Simulation summary

Sr2ScIn3O8 [R-3m, #166]; r²SCAN (remark: doubtful); reciprocal of the direction-averaged inverse hole effective mass 2.202 m_e
Sr6FeCoC8 [P-1]; PET-OMat-S (machine-learned potential); ΔH_f -0.02 eV per atom
Kr [Im-3m, #229]; HSE06+D3; calculated min. direct gap 8.642 eV; total energy relative to the hexagonal close-packed (A3) phase 3.82 meV atom⁻¹; vs expt.: Kr (solid, Fm-3m): band gap 11.6 eV (single crystal)
Li3SbS4 [I4/mmm, #139], at 6 GPa; r²SCAN; relative volume change -9.316 %